| Crystal | Space group | System | Method | Electron work function [eV] |
|---|---|---|---|---|
| Nb3Ru | Fm-3m | (211) surface | r2SCAN+rVV10 | 3.94 |
| (001) ErLuNi surface | Pnma | spin-paired calculation | r2SCAN | 2.75 |
| (0001) Zr₅C₄O surface | R-3m | - | r2SCAN | 4.02 |
| (21-30) NiAs-type platinum monobismuthide surface | P6₃/mmc | - | r2SCAN+rVV10 | 4.37 |
| Pd3Au6Sn | Cmmm | (131) surface | r2SCAN+rVV10 | 5.05 |
| B20 FeGe | P213 | (110) surface | r2SCAN | 4.87 |
| (116) ThZrBi surface | I4/mmm | - | PBEsol | 3.33 |
| (100) PdAg₃ surface | I4/mmm | - | r2SCAN | 4.48 |
| (112) HfPt₅Zn surface | P4/mmm | - | r2SCAN | 5.06 |
| (301) Zr₂Ag₂Al surface | P4/mbm | - | r2SCAN | 3.73 |
| Hf3Sb2 | I4/mmm | (001) surface | r2SCAN | 4.82 |
| (10-17) Ca₃TbAu₂As₄ surface | R-3m | - | r2SCAN | 4.08 |
| (013) LaSc₄O₆ surface | Cmcm | - | r2SCAN | 3.14 |
| (102) Cu₂RuSiSe₄ surface | I-42m | - | r2SCAN | 5.15 |
| (001) KIrTe₃ surface | P2₁/m | - | r2SCAN+rVV10 | 1.31 |
| (131) Sc₃Ni₇B₂ surface | Cmmm | spin-paired calculation | r2SCAN | 4.08 |